1. KLi3Ti2F12 in R-3c, rhombohedral: DFT-r2SCAN compression modulus 23 GPa
2. Y2MoFe3 in R-3m, rhombohedral: DFT-r2SCAN compression modulus 102 GPa